Simulation summary

| Crystal | System | Theory | W$_{ad}$ on Ag(111) (MLIP energies and geometry, not DFT-relaxed) [J/m²] |
|---|---|---|---|
| anti-CdI2-type tantalum hemicarbide | partner: Ag(111) | a learned potential, on a structure that it relaxed and DFT didn't | 3.32 |